First-principles data

B<sub>3</sub>P<sub>2</sub>As (Pmm2, #25) was studied in DFT (PBEsol), where its heat of formation equals -0.29 eV/atom.